Calculated properties

At the r²SCAN level, the Nb-Mn-Ru compound Nb6MnRu [I4/mmm] shows a net spin moment of 0.00 μB/atom. At the r2SCAN+U level, SrLaMn2O6 (half-doped LSMO) [Imm2] shows a net spin moment of 0.70 μB/atom. At the r²SCAN level, K2PuNb3O12 [R-3m] shows a net spin moment of 0.00 μB/atom. According to r2SCAN+U, radium yttrium chromium oxide (Ra2YCr3O8) [P4/mmm] has a net spin moment of 0.24 μB/atom.